Q: What does PBEsol on r2SCAN geometries give for the model's 5 O atoms bonded to three Hf and one Ru in the amorphous HfO2 in a stack of amorphous HfO<sub>2</sub> sandwiched between two Ru(0001) electrodes (remark: atoms' shifts narrowly missed their lab check; one small model of the interface; the stack has a lower, rebuilt form; the shift's zero is unsure by a few tenths of an eV)?
A: The mean oxygen 1s core-level binding-energy shift (initial state) from the average over the amorphous HfO<sub>2</sub> region 3 to 5.5 Å from the metal is 0.61 eV, the minimum initial-state ΔE<sub>B</sub>(O 1s) relative to the mean E<sub>B</sub> at 3–5.5 Å from the metal in amorphous HfO<sub>2</sub> is 0.24 eV and the maximum initial-state O 1s core-level shift relative to the mean line in amorphous HfO<sub>2</sub> 3 to 5.5 Å from the metal is 0.98 eV.

Task: estimate the DFT-r2SCAN result for the 13 O atoms (those within 4 Å of the defect) at an O vacancy holding one H (charge -1; as H on metal; the missing O was bonded to 3 In; nearest metals In at 2.1 Å, In at 2.1 Å, In at 2.2 Å, Ga at 3.3 Å and In at 3.3 Å) in amorphous 2:1:2 indium-gallium-zinc oxide (remark: not checked against measurements; a learned potential made the glass; metals trap two of the electrons, and in HSE06 such forms are almost never as stable as charge +1; without the cell's charged background, about 0.2 eV higher per unit of positive charge).
Answer: mean O 1s ΔBE (initial state, same atoms, defective minus defect-free) -0.15 eV